First-principles data

compound, space group, system, theory, remark, result
"hydroxylated α-cristobalite SiO₂(101) (single silanols, 4.9 OH/nm²)", -, "band of the symmetric C-H stretch of CH2 bonded to C and N (the lower in wavenumber of 2 such; one mode per cell) at the reacting site after the step O-H* + Hf(NEtMe)4 → O-Hf(NEtMe)3* + HNEtMe, in-plane cell area of 1.6 nm²", r²SCAN+rVV10, such values missed their lab check in r2SCAN+rVV10; the product may have lower forms, harmonic frequency 2916 cm^-1; anharmonicity-corrected wavenumber (Morse model) 2778 cm^-1; ν̃_harm with H replaced by ²H 2122 cm^-1
aqueous wet-etch step in which two HF together break the Zr-O bond of the ZrO₂ model Zr(OH)₃-OZr(OH)₃, -, "pathway with the new ligand coordinating to the metal first, 3 additional explicit waters, preformed etchant complex at 1 mol/L", PBE0-D3(BJ)/SMD//B3LYP-D4, "this method missed its lab check; the metal has fewer neighbors than in many solids, so may react far more easily than its film; the metal may hold too few waters; ωB97M-V's barriers on metals are below measured ones; forms with a further bridge, which can be much lower, were left out", "free energy of activation ΔG_act (25 °C, max. rise from reactants or any prior minimum) 48.1 kJ mol⁻¹; log10 of the reaction rate per bond in 1/s from the Eyring equation at 25 °C with the preassociated etchant complex at 1 M 4.4"
gaseous HfFCl3⁻, -, "doublet, anion of: trichlorofluorohafnium", ωB97X-D3(BJ), -, distance between Hf and F 1.946 angstrom; shortest Hf–Cl bond length (central atom to ligand) 2.428 angstrom; longest center-to-ligand Hf–Cl distance 2.439 angstrom; smallest Cl–Hf–Cl bond angle 95 degrees; widest angle at hafnium between two Hf–Cl bonds 146 degrees; minimum bond angle θ(Cl–Hf–F) 95 degrees
reaction Ru(cod)(CO)3(g) + 19 O3(g) → Ru(s) + 11 CO2(g) + 6 H2(g) + 19 O2(g), -, "cod: 1,5-cyclooctadiene", CCSD(T) with measured sublimation enthalpies, -, reaction enthalpy at 298 K -69.15 eV
Si vacancy near the SiO₂/Si(001) interface (model 3), -, "depth 8.8 Å in Si (interface 2), site coordinated by 4 Si", HISS, one site in one model; the defect moves or rebonds away from this site; the same calculation in HSE06 missed its lab check, defect level (0/-1) above EV of silicon 0.92 eV
low-density a-InGaZnO₄ model with ρ = 5.53 g·cm⁻³, -, "Ga atom (with a share of the trapped electrons; neighbours O at 1.85, 1.87 and 1.90 Å; nearest metal In at 2.65 Å; 1.79 Å from the defect) at an O vacancy (charge 0; the missing O was bonded to 3 In and 1 Ga; nearest metals In at 1.7 Å, Ga at 1.8 Å, In at 2.4 Å, In at 2.6 Å and Zn at 3.3 Å)", LAK on r²SCAN geometries, such values missed their lab check; a learned potential made the glass, ⁷¹Ga quadrupolar coupling constant C_Q 10.2 MHz; asymmetry parameter η of the electric field gradient tensor 0.46
InF₃ in its bulk form, R-3c, etch reaction InF3(s) + 3 CH4(g) → In(CH3)3(g) + 3 HF(g), RPBE//r²SCAN+rVV10, only r2SCAN+rVV10 has a lab check's verdict, ΔE_overall per atom removed 4.58 eV
MoO₂I adsorbed on the Mo(321) surface, -, -, rev-vdW-DF2, "some starts fell apart, so it may be short-lived", "d_min(Mo_ads-Mo_surf) 2.47 angstrom; shortest I-Mo distance (adsorbate I, surface Mo) 2.89 angstrom; shortest O-Mo distance (adsorbate O, surface Mo) 2.02 angstrom; length of the Mo–I bond in the adsorbed state 3.03 angstrom; d_max(Mo-O) within the adsorbate 2.05 angstrom"
hydroxylated monoclinic ZrO₂ (-111) surface with a bridging OH density of 4.5 nm⁻², -, "reaction O-H* + MoCl5 → O-MoCl4* + HCl at a full inhibitor layer of acetylacetone (enol) (bound by Hacac + OH* → C5H7O2* + H2O; 3.0 per nm²), less one molecule per cell,, in-plane cell area 1.33 nm², pressure of the gas 10 Pa", transition-state theory on r²SCAN+rVV10, "not checked against measurements; from a constrained structure, not a true saddle; the reference layer relaxed to a lower form; the top may be a constrained point on the way into the layer; with estimated vibrations", "Arrhenius activation energy at 400 °C, relative to the adsorbed state 0.51 eV; log10 of the attempt frequency for reaction from the adsorbed state in s⁻¹ at 400 °C 11.2; log10 k_fwd (k_fwd in s⁻¹, adsorbed reactant) at 400 °C 7.4; common logarithm of the rate coefficient for the reverse process (per second) at 400 °C 3.6; log10 of the fraction of impinging molecules that react at 400 °C -4.4"
the gas-phase dissociative electron attachment e⁻ + Sn(allyl)Me3 → Sn(allyl)Me2⁻ + CH3, -, -, ωB97M-V//ωB97X-D3(BJ), not checked against measurements, thermochemical reaction threshold ΔE(0 K) 1.19 eV
cubic In₃AlAs₄, "P-43m, #215", "S_As, ordered structure, atoms exchanged with the bulk elements", r²SCAN+rVV10 with HSE06 band edges, not checked against measurements, formation energy with the Fermi level at midgap -0.77 eV; stable charge state q at midgap EF 1 e
Al(CH₃)F₂ adsorbed on Al-terminated γ-TiAl(110), -, -, detailed balance with unit sticking on r²SCAN+rVV10//rev-vdW-DF2, the same calculation in rev-vdW-DF2 missed its lab check on binding energies; the slab's lower magnetic state isn't used, common logarithm of the desorption rate coefficient k_des in s⁻¹ at 200 °C -5.3; common logarithm of the desorption rate coefficient k_des in s⁻¹ at 300 °C -1.4; common logarithm of the desorption rate coefficient k_des in s⁻¹ at 400 °C 1.4
orthorhombic Lu₂Pt, "Pnma, #62", "r²SCAN geometry, b < a < c setting", PBEsol, -, "ballistic-limit conductance per cross-sectional area, current crossing the (001) plane 0.345 ×10¹⁵ S/m²; ballistic-limit conductance per cross-sectional area, current crossing the (100) plane 0.238 ×10¹⁵ S/m²; ballistic-limit conductance per cross-sectional area, current crossing the (010) plane 0.447 ×10¹⁵ S/m²; ballistic-limit conductance per cross-sectional area, current crossing the (110) plane 0.393 ×10¹⁵ S/m²; ballistic-limit conductance per cross-sectional area, current crossing the (101) plane 0.274 ×10¹⁵ S/m²; ballistic-limit conductance per cross-sectional area, current crossing the (011) plane 0.418 ×10¹⁵ S/m²"
Hf₀.₅Zr₀.₅O₂ on SiO₂/Si(001), -, Si atom (bonded to 4 O at 1.60 to 1.65 Å; 2.5 Å into the amorphous SiO2 from the Si/SiO2 interface at the channel's lower face) in a stack, HSE06, one small model of the interface, IAO partial charge on Si in the ground state 1.80 e
SiHI2 adsorbed on Si-terminated NbSi2(10-12) precovered with 6.5 Br per nm², -, 1.53 nm² cell, RPBE//rev-vdW-DF2, "the same calculation in rev-vdW-DF2 missed its lab check on clean surfaces; the surface itself rearranges; the layer rearranges into a higher form than its reference, and a lower one may exist", "formation energy E_f with respect to gaseous HI, SiH₄ and H₂ 0.21 eV"
gaseous NNN, -, -, ωB97M-V//ωB97X-D3(BJ), not checked against measurements, electron affinity (adiabatic) 2.51 eV
alpha-Al2O3, R-3c, "P on Al's site, net spin 0 μB at charge -2 and 1 μB at charge -3", HISS, one charge is never the lowest (negative U); this method missed its lab check, trap level Et − Ev (2-/3-) 7.84 eV; trap depth Ec − Et (2-/3-) 1.60 eV
gaseous GaMe2(GeH3), -, name: (germyl)dimethylgallium, binary-encounter-Bethe (BEB) theory on Hartree-Fock orbitals with an ωB97M-V threshold, not checked against measurements, "electron-impact ionization rate constant (Maxwellian EEDF, Te = 2 eV) 4.4e-16 m³/s; electron-impact ionization rate constant (Maxwellian EEDF, Te = 3 eV) 3.3e-15 m³/s; electron-impact ionization rate constant (Maxwellian EEDF, Te = 5 eV) 2.1e-14 m³/s; electron-impact ionization rate constant (Maxwellian EEDF, Te = 10 eV) 1e-13 m³/s"
gas-phase reaction WF6 + Si(OSiH3)3 → WF5 + SiF(OSiH3)3, -, "second reactant: a molecular model of an E′ centre, which is a threefold Si with an unpaired electron; surface modeled: silica", ωB97M-V//ωB97X-D3(BJ), not checked against measurements; strong spin-orbit coupling is left out, activation enthalpy ΔH‡ at 298 K for the doublet pathway from isolated reactants -1.7 kJ mol⁻¹
conversion of surface-bound WOCl₄ and AlH₃ into surface-bound AlH₃Cl and WOCl₃ on W(110), -, -, optB88-vdW//rev-vdW-DF2, this method puts whole depositions too far uphill, reaction energy at infinite separation of the adsorbed species -1.24 eV
a-Ga-Zn-O (cation ratio Ga:Zn = 2:1), -, "H atom (neighbours Ga at 1.62 Å (which has 4 O); nearest O at 2.58 and 2.63 Å) at an O vacancy holding one H (charge -1; as H on metal; the missing O was bonded to 3 Ga; nearest metals Ga at 1.8 Å, Ga at 2.4 Å, Ga at 2.5 Å, Ga at 2.6 Å and Zn at 3.0 Å)", HSE06 on r²SCAN geometries, "such values missed their lab check, which had only other elements; a learned potential made the glass; metals trap two of the electrons, and in HSE06 such forms are almost never as stable as charge +1", ²H quadrupole coupling constant C_Q 0.061 MHz; asymmetry parameter η of the electric field gradient tensor 0.12
clean (10-10) surface of GaN, -, "reaction AlCl3(g) → AlCl2* + Cl* (dissociative adsorption; AlCl2 goes to the Ga atom and Cl to the N atom) at two bonded surface atoms (bare Ga and bare N), A = 1.32 nm² per surface cell", transition-state theory on rev-vdW-DF2//r²SCAN+rVV10, r2SCAN+rVV10 missed its lab check on barriers, "log10 r (r in s⁻¹ per free site), from the gas phase at 1 Torr and 1100 °C -1.3; log₁₀ of the first-order rate constant for reaction from the adsorbed state, in s⁻¹, at 700 °C -6.0; log₁₀ of the first-order rate constant for reaction from the adsorbed state, in s⁻¹, at 900 °C -2.7; log₁₀ of the first-order rate constant for reaction from the adsorbed state, in s⁻¹, at 1100 °C -0.3"
"polar orthorhombic HfO₂ whose cation sites are 6.25% Gd and 3.12% Ce, with 1.56% of the O sites vacant to compensate", -, "zero pressure, one Hf₂₉Gd₂CeO₆₃ SQS", LDA, -, "⟨ε^S⟩, static relative permittivity 22.2; static k value along the long a-axis at fixed strain 19.7; constant-strain static dielectric constant, b-axis component 23.8; static k value along the polar c axis at fixed strain 23.0"
vacuum-separated Hf₀.₅Zr₀.₅O₂ (100) slab containing 6 cation planes and constructed from the nonpolar orthorhombic structure (space group Pbcn), -, "bare slab biaxially strained by +1.5%, Hf and Zr on alternating cation planes, indices based on a 4.9 × 5.7 × 5.2 Å unit cell", one-shot HSE06 on r²SCAN+rVV10 orbitals and geometries, not checked against measurements; the k-mesh can miss a band edge, energy from the valence band maximum to the vacuum level (average of both surfaces) 8.44 eV; electron affinity averaged over both surfaces 2.59 eV; calculated electronic band gap (counting any surface states) 5.85 eV
the gas-phase reaction SiCl4(PMe3) → SiCl4 + PMe3, -, -, CCSD(T)//PBE0-D3(BJ), not checked against measurements, BDE_298 8.3 kJ mol⁻¹
Cu on Ta's site in amorphous Cu50Ta50, -, mean over sites, r²SCAN, not checked against measurements; a learned potential made the glass; only 2 sites gave a value; sites were chosen for an easy hop of the host's atom, "Eb(solute–V_Ta), neighbouring pair, positive for attraction -0.25 eV; vacancy exchange barrier with a neighboring Ta vacancy 0.42 eV"
the gas-phase dissociative ionization e⁻ + YCl2(OEt) → YCl2⁺ + OEt + 2 e⁻, -, -, CCSD(T)//ωB97X-D3(BJ), not checked against measurements; a structure keeps a stray imaginary mode, thermochemical reaction threshold ΔE(0 K) 11.80 eV
a-HfO₂ (6.7 OH/nm²), -, "reaction CH3O3S* + H2O → MeSO3H + OH* at a full inhibitor layer of methanesulfonic acid (bound by MeSO3H + OH* → CH3SO3* + H2O; 4.2 per nm²), in-plane cell area 1.19 nm², pressure of the gas 10 Pa", transition-state theory on r²SCAN+rVV10, this method missed its lab check on layers' densities and losses; a higher saddle may lie on the way; an upper limit; one patch of a glass that a learned potential made, "Arrhenius activation energy at 250 °C, relative to the adsorbed state 2.55 eV; log10 of the attempt frequency for reaction from the adsorbed state in s⁻¹ at 250 °C 13.2; log10 k_fwd (k_fwd in s⁻¹, adsorbed reactant) at 250 °C -11.4; log10 of the fraction of impinging molecules that react at 250 °C -19.3"
antipolar orthorhombic (Pbca) Hf0.5Zr0.5O2 with In on 3.12% of the cation sites and Ta on 3.12% of the cation sites, -, "stress-free, one quasi-random Hf15Zr15InTaO64 cell", r²SCAN+rVV10, -, effective coordination number of In 6.8; average first-shell bond length of In 2.205 angstrom; effective coordination number of Hf 6.8; average first-shell bond length of Hf 2.135 angstrom; effective coordination number of Zr 6.8; average first-shell bond length of Zr 2.147 angstrom
nitrogen adatom layer on the HfN(100) surface exposing both hafnium and nitrogen, -, in-plane cell area 1.03 nm², rev-vdW-DF2, the surface itself rearranges; the program warned about an electronic state, "Φ(θ = 3.9 nm⁻²) 5.03 eV; q_Bader per adsorbate (average, 3.9 nm⁻²) -1.28 e; Φ(θ = 10.7 nm⁻²) 5.31 eV; q_Bader per adsorbate (average, 10.7 nm⁻²) -1.16 e; Φ(θ = 11.7 nm⁻²) 5.33 eV; q_Bader per adsorbate (average, 11.7 nm⁻²) -1.12 e"
the aqueous cleavage of the Si-O bond of Si(OSi(OH)3)F2-OSi(OH)3 (a cluster model of SiO2) by water, -, "3 further explicit waters, in pure water, associative path", ωB97M-V/SMD//B3LYP-D4, this method missed its lab check, "free energy of activation ΔG_act (25 °C, max. rise from reactants or any prior minimum) 38.6 kJ mol⁻¹; log10 of the reaction rate per bond in 1/s from the Eyring equation for pure water at 25 °C 6.0"
hexagonal germania, -, "Cuᵢ, best-case growth conditions for incorporation, μ_Cu = 0 eV with the elemental standard state as zero", r²SCAN with HSE06 band edges, a lower state may be missing; an unsure finite-size correction; not checked against measurements, ΔEf(q = +3) with the Fermi energy at the VBM -3.83 eV; ΔEf(q = +2) with the Fermi energy at the VBM -4.25 eV